DFT results

Within rev-vdW-DF2, the reaction SiH2Cl2* → SiHCl2* + H* on Ni-terminated δ-Ni2Si(100) (axes b < a < c) precovered with 5.7 Cl per nm² (lateral cell area: 1.05 nm²) is found to have a length of the breaking Si-H bond in the transition state of 2.39 Å, a ν_imag of the transition state (magnitude, slab frozen) of 351 cm-1, a q_Bader(ads) at the TS of 0.01 e and a ZPE correction to the forward barrier of -0.06 eV.

Within r2SCAN, V substituting for Ta in amorphous Ta2N (mean of the per-site values) (remark: not checked against measurements; a learned potential made the glass; sites were chosen for an easy hop of the host's atom) is found to have a solute–vacancy binding energy for an adjacent Ta vacancy (positive = attraction) of -0.04 eV, a vacancy exchange barrier with a neighboring Ta vacancy of 0.53 eV and an activation energy of the vacancy hop relative to that of Ta itself (difference in barriers minus vacancy binding) of -0.10 eV.

The H–H complex (H_i–H_i) in zircon-type ZrSiO4 (spin-1/2 center with charge +1 and roughly C1 symmetry) was studied in HSE06 (remark: this charge is never the stable one), where its total spin population on the H atoms equals 0.02 electrons, its total spin population on the O atoms equals 0.22 electrons, its total spin population on the Si atoms equals 0.02 electrons and its total spin population on the Zr atoms equals 0.74 electrons.

Within HSE06-D3(BJ)//r2SCAN+rVV10, the reaction O-H* + O-P(NMe2)2* → (O)2P(NMe2)* + HNMe2 (later ligand exchange; following O-H* + P(NMe2)3 → O-P(NMe2)2* + HNMe2; the grafted P is bonded to one O of the surface) on a-SiO2 slab with a surface OH concentration of 4.1 per nm² (lateral cell size 1.45 nm²) (remark: r2SCAN+rVV10 missed its lab check on barriers; a lower path may exist; one patch of a glass that a learned potential made) is found to have an energy barrier of 1.36 eV and an E(TS) − E(adsorbed products) of 1.76 eV.

Within DD-PBE0 on HSE06 geometries, Ga on Mg's site next to a vacancy of Mg in MgO (Fm-3m) (charge +2, spin 3/2, about C2v symmetry, nucleus: O with 6 Mg at 2.07 to 2.16 Å, 2.93 Å from the atom with the most spin, mean of 4 alike) is found to have a ¹⁷O hyperfine coupling (A_xx + A_yy + A_zz)/3 of -0.96 MHz, an electron–nuclear dipolar coupling constant T for ¹⁷O (A∥ = A_iso + 2T) of -1.62 MHz, a ¹⁷O quadrupole coupling constant of -0.69 MHz and a spin-up minus spin-down electron count in the atom's Voronoi cell of 0.025 electrons.

Within PBEsol on HSE06 geometries, a Lu substitutional on Hf (Lu_Hf) in ferroelectric orthorhombic HfO2 (charge 0, spin 1/2, about C1 symmetry, nucleus: Lu with 7 O at 2.13 to 2.43 Å, part of the defect, 4.66 Å from the atom with the most spin) (remark: a lower, rearranged state exists; the defect's images may have set the spin's place; the electron may be partly the host's own) is found to have a spin-up minus spin-down electron count in the atom's Voronoi cell of 0.017 electrons.

Within r2SCAN+rVV10, the etch step (*N)(*O)2SiF + HF(g) + H2O(g) → (*N)(*O)SiF2 + *OH + H2O(g) (HF breaking the Si-O back bond, with H2O as the proton's relay) on amorphous Si2N2O with 1.7 NH2, 3.4 OH and 3.4 NH per nm² (at the Si that starts bonded to F at 1.59, O at 1.62, O at 1.62 and N at 1.70 Å, whose 1.62 Å bond breaks, 1.18 nm² cell) (remark: one patch of a glass that a learned potential made; one site of one small amorphous model; the surface is metastable, as it has a lower form) is found to have a zero-point energy correction to the barrier relative to the adsorbed reactant of -0.06 eV, a zero-point energy correction to the TS energy with respect to the isolated reactants of 0.12 eV and a change in zero-point energy on co-adsorption of the two molecules before they react of 0.18 eV.

Ga on Al's site next to N on O's site in α-Al2O3 (R-3c) (charge +4, C1 symmetry, local vibrational mode: the highest of 2) was studied in r2SCAN (remark: its lab check passed, but had no case like this), where its ν_harm equals 1035 cm-1, its harmonic vibrational frequency with the defect's ¹⁴N replaced by ¹⁵N equals 1015 cm-1 and its ¹⁸O-labelled mode wavenumber in the harmonic approximation (label replacing one ¹⁶O at 1.37 Å from the N of the defect) equals 1019 cm-1.

An O atom (of a hydroxyl; neighbours Zn at 1.97 Å (which has 4 O), Zn at 2.09 Å (4 O), Zn at 2.22 Å (5 O); H at 0.993 Å; 0.99 Å from the defect) at interstitial H (charge +1; as a hydroxyl; nearest metals Zn at 2.3 Å, Zn at 2.4 Å, Zn at 2.5 Å, Zn at 2.5 Å and Zn at 2.8 Å) in amorphous In-Zn mixed oxide with a molar In-to-Zn ratio of 1:5 (broadening of 1 eV, energy axis shifted so the ZnO peak matches experiment) was studied in r2SCAN with a full core hole (remark: such values missed their lab check; a learned potential made the glass), where its O K-edge absorption onset at a cross section of 0.25 Mb equals 533.30 eV, its O K-edge XAS centroid (528–548 eV) equals 539.43 eV, its oxygen K-edge absorption peak energy (1st of 2 peaks) equals 535.8 eV and its photon energy of O K-edge absorption peak 2 of 2 equals 539.0 eV.

Within r2SCAN+rVV10, the etch step *In + *AsH2 + HF(g) → *In-F + AsH3(g) (HF turning AsH2 into AsH3, with its F going to In; once the site has reacted with 2 HF) on pristine In0.5Ga0.5As(110) (1.46 nm² slab model) (remark: the alloy is an ordered stand-in) is found to have a newly formed In–F bond distance in the product state of 2.14 Å.

Within r2SCAN, Ga diffusing by the vacancy mechanism in RuSi (No. 221) (Si-site substitutional–vacancy pair, vacancy also on the Si site) (remark: this method missed its lab check; may not be converged with the cell's size) is found to have a Q at fixed vacancy concentration of 2.03 eV.

B at the coincidence interface of Cu(111) with β-Si3N4(0001) (one solute atom per 0.50 nm², matched at 9:1 surface cells, rotated by 0°, Si3N4 strained by -0.3% and -0.3%) was studied in r2SCAN (remark: not checked against measurements; an idealized interface, with no sites tried inside the Si3N4; the fracture surfaces are metastable; may not be fully relaxed; the conductor would break within itself first; holds only for this coverage, as the guest rebuilds the face; includes a transfer of charge that parted faces wouldn't have), where its free-surface segregation energy from an interstitial site in bulk Cu (negative if bound), solute on the Si3N4 fracture surface equals -3.03 eV.

The reaction Sn* + 4 F* + 4 Htfac(g) → Sn vacancy + Sn(tfac)4(g) + 4 HF(g) (tfac = trifluoroacetylacetonate) at a top Sn atom (originally bonded to 6 F) on SnF4(001) (1.65 nm² cell) was studied in rev-vdW-DF2//r2SCAN+rVV10 (remark: r2SCAN+rVV10 missed its lab check on which materials etch), where its total reaction energy per atom removed equals 3.52 eV.

Interstitial F next to interstitial H in bixbyite In2O3 (Ia-3) (net spin 1 μB at charge +1 and 0 μB at charge 0) was studied in DD-r2SCAN (remark: the host also self-traps holes; from an extrapolated curve; such barriers missed their lab check, and real ones can be far lower), where its classical hole capture barrier at charge 0 from the configuration coordinate diagram equals 0.00 eV and its E_b (Marcus), hole capture, q = 0 equals 0.01 eV.

Within r2SCAN+rVV10, the reaction HBr(g) → Br(surface) + 1/2 H2(g) on Br-covered InP(110) at a coverage of 12.2 Br atoms/nm², starting from the clean surface (A = 1.47 nm² per surface cell) (remark: this method missed its lab check on metals; a rebuilt layer, which a real surface needn't reach) is found to have a coverage-averaged reaction energy, 0 → this coverage of -0.90 eV.

Within PBEsol on HSE06 geometries, Cu on B's site in BN (F-43m) (charge +1, spin 3/2, about Td symmetry, nucleus: B with 4 N at 1.56 to 1.57 Å, 3.62 Å from the atom with the most spin, mean of 6 alike) is found to have an a_iso(¹¹B) of -0.30 MHz, an axial part b of the boron-11 hyperfine tensor (where A∥ = a + 2b) of 0.32 MHz, a C_Q(¹¹B) of -0.06 MHz and a spin-up minus spin-down electron count in the atom's Voronoi cell of 0.000 electrons.